First-principles data

formula & space group & system & method & result \\
\hline
chalcopyrite beryllium silicon nitride & - & temperature: 300, bands: hse06, carriers: holes, doping: 19 & AMSET (r2SCAN's bands fitted to HSE06's, with spin-orbit coupling) & rate at which polar phonons scatter holes in the pure crystal at 300 K 4.2 per ps; Seebeck coefficient with 10¹⁹ holes per cm³ at 300 K by AMSET 498 μV/K; ratio of the best axis's peak power factor with holes at 300 K by AMSET to the worst axis's at that doping 1.1 \\
tetragonal AlInSb$_{2}$ & I$\bar{4}$2d & temperature: 300, bands: hse06, carriers: holes, doping: 19 & AMSET without the carriers' screening of phonons (r2SCAN's bands fitted to HSE06's, with spin-orbit coupling) & rate at which polar phonons scatter holes in the pure crystal at 300 K 13.3 per ps; Seebeck coefficient with 10¹⁹ holes per cm³ at 300 K by AMSET 236 μV/K \\
monoclinic AuAsTe & C2/c & temperature: 300, bands: hse06, carriers: holes, doping: 19 & AMSET without the carriers' screening of phonons (r2SCAN's bands fitted to HSE06's, with spin-orbit coupling) & rate at which polar phonons scatter holes in the pure crystal at 300 K 2.9 per ps; Seebeck coefficient with 10¹⁹ holes per cm³ at 300 K by AMSET 284 μV/K \\
TiAuGa & F-43m & temperature: 300, bands: hse06, carriers: holes, doping: 19 & AMSET without the carriers' screening of phonons (r2SCAN's bands fitted to HSE06's, with spin-orbit coupling) & rate at which polar phonons scatter holes in the pure crystal at 300 K 11.2 per ps; Seebeck coefficient with 10¹⁹ holes per cm³ at 300 K by AMSET 487 μV/K \\
monoclinic HgTe$_{6}$ & C2 & temperature: 300, bands: hse06, carriers: holes, doping: 19 & AMSET without the carriers' screening of phonons (r2SCAN's bands fitted to HSE06's, with spin-orbit coupling) & rate at which polar phonons scatter holes in the pure crystal at 300 K 31.9 per ps; Seebeck coefficient with 10¹⁹ holes per cm³ at 300 K by AMSET 311 μV/K \\